Simulation summary

Crystal; Symmetry; Theory; V/N [Å³/atom]
CaPd2Au10; Fmmm; r²SCAN; 19
RbH5; C2/m; r²SCAN; 13
Nb2Ru3In2; R-3m; r²SCAN; 18
Ca3Co2O6; C2/c; r2SCAN+U; 11
Sc8As3Te4Se; R-3m; r²SCAN; 23
K2Sc(CO3)(PO4); P2_1/m; r²SCAN; 16
NiHfON; P2_1/m; r²SCAN; 10
Y2FeGa; P4/mmm; r²SCAN; 22